Computed values

| crystal | space group | system | theory | net magnetization [μB/atom] |
|---|---|---|---|---|
| hexagonal manganese disulphide | P6₃mc, no. 186 | spins parallel | r2SCAN+SOC | 1.00 |